Simulation summary

Formula  Symmetry  Case  experiment  Theory  Remark  Static dielectric constant κ
Pb₂ZnO₃  No. 12  -  -  GGA-PBEsol  -  13.9
Sc₂O₃  No. 167  4 GPa  Sc2O3 (phase not stated) at ambient pressure: static permittivity 14 (single crystal, 298 K, 50 Hz to 50 kHz)  GGA-PBEsol  -  19.1
Ga2Al3As5  R3m  -  -  GGA-PBEsol  doubtful  13.2
ordered Ga₀.₂Al₀.₈P  No. 119  -  -  GGA-PBE  -  10.9
LuOI  P4/nmm  +1% biaxial strain in the (001) plane  -  PBE+D3(BJ)  -  15.9
AgNCO  R3m  on the lattice of NaNCO  -  GGA-PBEsol  -  6.5
ordered Sc₀.₅Ga₀.₅N  No. 156  -  -  GGA-PBE  -  13.3
K₂NaAlF₆  No. 225  -  -  r²SCAN  -  6.1
wurtzite ZnTe  -  +1% biaxial strain parallel to (0001)  unstrained ZnTe (cubic, F-43m): static permittivity 9.7 (298 K)  GGA-PBE  doubtful  11.8
NaCl-type BaSe  -  -  static permittivity 10.7  AM05  -  14.3
CsBa2PI2  P-6m2  on the lattice of CsBa2PBr2  -  LDA  doubtful: differences from other cells or methods may come from unequal k-meshes, smearings or other settings  9.7
YScGaN₃  No. 156  -  -  GGA-PBE  -  58.0
HfSiO₄  No. 65  -  HfSiO4 (amorphous): static permittivity 11  GGA-PBEsol  -  21.8
rhombohedral MoS₂  -  biaxially strained by +1% in the (0001) plane, cell otherwise fixed  unstrained MoS2 (2H, P63/mmc): static permittivity 6.28 (single crystal, along c, 298 K, derived from single-oscillator fit, infrared reflectance)  PBE+D3(BJ)  -  13.3
ordered Cd₀.₅Zn₀.₅S  No. 186  +2% biaxial strain parallel to (101̄0)  -  GGA-PBEsol  doubtful  9.9
Li₂SnF₆  No. 162  -  -  GGA-PBE  -  7.5